Calculated properties

We ran HSE06 on N on O's site next to P on Si's site in alpha-quartz SiO2 (space group P3221) (charge +1, spin 1/2, about C1 symmetry, nucleus: O with 2 Si at 1.60 to 1.62 Å, 2.7 Å from the atom with the most spin) and found that its isotropic hyperfine parameter a for ¹⁷O is -1.46 MHz, its anisotropic ¹⁷O hyperfine coupling constant b (A∥ = a + 2b) is -2.61 MHz, its oxygen-17 quadrupole coupling constant (QCC) is -5.24 MHz, its ηQ is 0.15, its local spin population from Voronoi analysis is 0.013 electrons and its integrated p spin density inside the atomic PAW sphere is 0.012 electrons.
We ran DD-PBE0 on HSE06 geometries on a substitutional titanium impurity at the hafnium site in baddeleyite-type hafnium dioxide (charge -2, spin 1, about C1 symmetry, nucleus: O with 3 Hf at 2.09 to 2.18 Å and 1 Ti at 2.29 Å, 2.29 Å from the atom with the most spin) and found that its isotropic hyperfine parameter a for ¹⁷O is 1.68 MHz, its anisotropic ¹⁷O hyperfine coupling constant b (A∥ = a + 2b) is 0.49 MHz, its oxygen-17 quadrupole coupling constant (QCC) is -0.58 MHz and its local spin population from Voronoi analysis is 0.029 electrons.